First-principles data

G0W0@ωB97X-D3(BJ)//ωB97X-D3(BJ) gives gaseous VBr4 (name: vanadium tetrabromide) (remark: not checked against measurements) a binding energy of occupied level 7 (counted from the highest, with levels of like energy grouped) of 12.4 eV, a binding energy of occupied level 8 (counted from the highest, with levels of like energy grouped) of 12.5 eV, a binding energy of occupied level 9 (counted from the highest, with levels of like energy grouped) of 12.5 eV, a binding energy of occupied level 10 (counted from the highest, with levels of like energy grouped) of 12.6 eV, a binding energy of occupied level 11 (counted from the highest, with levels of like energy grouped) of 13.3 eV and a binding energy of occupied level 12 (counted from the highest, with levels of like energy grouped) of 24.2 eV.

r2SCAN+rVV10 with HSE06 band edges + a hydrogenic model with r2SCAN's band mass gives As on Pb's site in galena (PbS) in Fm-3m (remark: spin-orbit coupling matters here, and is left out; this method missed its lab check) a transition level above valence band (+1/0) of 0.80 eV and a transition level below conduction band (+1/0) of 0.00 eV.

transition-state theory on r2SCAN+rVV10 with PBEsol's prefactor predicts that the isolated Pd adatom on Hf(0001) at an A step (square microfacet) (remark: this method missed its lab check on barriers; the slab's magnetism may be an artefact) has a rate per path of hopping along the step's foot (25 °C) of 1500 s⁻¹, a rate per path of hopping along the step's foot (100 °C) of 110000 s⁻¹, a rate per path of hopping along the step's foot (250 °C) of 1.5e+07 s⁻¹ and a rate per path of hopping along the step's foot (400 °C) of 2.2e+08 s⁻¹.

PBEsol ΔSCF on r2SCAN+rVV10 geometries predicts that a C atom (bonded to 2 O and C, and to O of the surface) of intact adsorbed EtCOOH on HfO2(-111) (monoclinic, clean surface) (adsorption density 0.76 nm⁻²) (remark: not checked against measurements; at best metastable, as a reacted form is lower; a bond of the surface opens) has a core-level C 1s binding-energy shift (relative to C bonded to 2 O and C in gaseous EtCOOH) of -0.66 eV.

r²SCAN predicts that Ru impurity in NbSi2 in P6222 (Δμi ≤ 0 and vacancy E_f ≥ 0 as the only bounds on the rich limits, no limits from other compounds) (remark: not checked against measurements) has an equilibrium activation energy of diffusion as an interstitial, from its most stable site (Nb-rich) of 3.29 eV and an equilibrium activation energy of diffusion as an interstitial, from its most stable site (Si-rich) of 4.90 eV.

GGA-PBEsol predicts that an α-In2Se3-type Ga2S2Se monolayer ordered S-Ga-Se-Ga-S upward (in a form with sixfold metals and the middle anion off-centre, on its own relaxed lattice) (remark: not checked against measurements) has an energy relative to the polar form of 51.33 meV per 5-atom cell.

ωB97M-V/SMD//B3LYP-D4 predicts that the GeH2(GeH3)-GeH3 + Br2 reaction in water (Ge–Ge bond oxidation, Ge cluster model) (one-step oxidation pathway at c_etchant = 1 M, model with 3 additional explicit H₂O) (remark: this method missed its lab check; ωB97M-V's barriers for Ge and SiGe are far above those from measured etch rates) has a gas-phase electronic part of the Gibbs energy barrier at 25 °C of 92.3 kJ/mol, a continuum solvation part of the Gibbs energy barrier at 25 °C of -44.0 kJ/mol, a zero-point part of the Gibbs energy barrier at 25 °C of 3.4 kJ/mol, a thermal enthalpy part of the Gibbs energy barrier at 25 °C of 3.3 kJ/mol and an entropic (-TΔS) part of the Gibbs energy barrier at 25 °C of 48.8 kJ/mol.

G0W0@ωB97X-D3(BJ)//ωB97X-D3(BJ) predicts that gaseous Rh(N2) (name: (dinitrogen)rhodium) (remark: not checked against measurements) has a binding energy of occupied level 1 (counted from the highest, with levels of like energy grouped) of 7.0 eV, a binding energy of occupied level 2 (counted from the highest, with levels of like energy grouped) of 7.7 eV, a binding energy of occupied level 3 (counted from the highest, with levels of like energy grouped) of 8.0 eV, a binding energy of occupied level 4 (counted from the highest, with levels of like energy grouped) of 8.3 eV, a binding energy of occupied level 5 (counted from the highest, with levels of like energy grouped) of 8.6 eV and a binding energy of occupied level 6 (counted from the highest, with levels of like energy grouped) of 9.3 eV.

r2SCAN+rVV10 predicts that a shorted capacitor of polar (Pca21) Hf0.5Zr0.5O2 (001) between N-ended TiN(111) electrodes (8 cation planes thick, ordered alloy, rock-salt TiN strained to fit the film, abrupt single-domain model, polarization counted from cubic fluorite, with 1/2 O added for each outermost cation at its top interface, polarized toward the top interface) (remark: not checked against measurements; an electrode reconstructed; an electrode reconstructed in the reference capacitor; includes any change in the interface's reconstruction) has an energy change from the stoichiometric interface (relative to O2 at 0 K, uncorrected) of -2.21 eV per O added.

rev-vdW-DF2//r2SCAN+rVV10 gives the removal of one surface atom as Co(g) on Cl-adsorbed Co(0001) (θ = 19.0 Cl/nm², initially adsorbate-free surface) (simulation cell with a 0.63 nm² cross-section parallel to the surface) (remark: not checked against measurements; a lower structure may exist; a rebuilt layer, which a real surface needn't reach; an upper bound; may include the layer's own relaxation) a removal energy (at the easiest site found, with any ligands taken from the surface) of 4.91 eV.

r²SCAN predicts that an O atom (bonded to 4 Zn; 3.73 Å from the defect) at an O vacancy with one H 3.6 Å away (charge -1; as H on metal; the missing O was bonded to 1 In and 3 Zn; the metals nearest to the vacant site are In at 2.0 Å, Zn at 2.1 Å, In at 2.4 Å, In at 2.6 Å and Zn at 3.1 Å) in amorphous indium zinc oxide with an atomic In:Zn ratio of 1:1 (remark: not checked against measurements; a learned potential made the glass; it may ionize in a larger cell; metals trap two of the electrons, and in HSE06 such forms are almost never as stable as charge +1; without the cell's charged background, about 0.2 eV higher per unit of positive charge; with the core hole its sign may differ) has an initial-state O 1s binding-energy shift (relative to its element's mean in the defect-free film) of 0.02 eV and an initial-state O 1s binding-energy shift (relative to the same atom without the defect) of 0.09 eV.

r²SCAN gives Bi replacing Al in Ti2AlN in P63/mmc (remark: not checked against measurements) a solution energy (against bulk Bi and bulk Al) of 1.03 eV.